DFT results

- elemental iron in Im-3m: rev-vdW-DF2 atomisation energy per atom 5.03 eV per atom; vs lab value: cohesive energy 416.3 kJ/mol, or 4.315 eV per atom (enthalpy of atomisation)